DFT results

Al3 O7 P1 in R3m was studied in PBEsol, where its mean electron effective mass equals 0.42 electron masses.
Within LDA, BaAlSnH in P3m1 is found to have a mean electron effective mass of 0.37 electron masses.
Within PBEsol, Cu6 Se8 Ta1 V1 in P-4m2 (remark: without LO-TO splitting) is found to have a highest zone-center phonon frequency of 351 cm⁻¹.
Within r2SCAN, Ge1 H1 Na1 in P2₁/m (in the NaSnH lattice) (remark: doubtful; without LO-TO splitting) is found to have a highest zone-center phonon frequency of 1641 cm⁻¹.